cubic dysprosium(III) oxide, Nb_Dy, on the 8a site with 6 O neighbours at a mean 2.28 Å; DD-RSH-CAM; 0–0 transition energy for hole capture starting from charge state +1: 4.42 eV; Franck–Condon shift for hole capture at charge +1: 1.18 eV; average phonon energy ⟨ħω⟩ for hole trapping at a defect of charge +1: 73 meV; lower-bound estimate of the Huang–Rhys parameter S for hole trapping in charge state +1: 16.1; classical barrier ΔEb for non-radiative hole capture in the +1 charge state: 2.23 eV; emission peak energy for radiative hole capture in charge state +1: 3.24 eV
wurtzite BeO in P63mc, Er on Be's site; r2SCAN with HSE06 band edges (remark: the carriers may be the host's own; this method missed its lab check on levels); 0–0 transition energy for hole capture starting from charge state 0: 8.03 eV; Franck–Condon shift for hole capture at charge 0: 1.24 eV; average phonon energy ⟨ħω⟩ for hole trapping at a defect of charge 0: 101 meV; lower-bound estimate of the Huang–Rhys parameter S for hole trapping in charge state 0: 12.2; classical barrier ΔEb for non-radiative hole capture in the 0 charge state: 9.33 eV; spectral width of the emission at T = 300 K (h⁺ capture, initial q = 0): 0.85 eV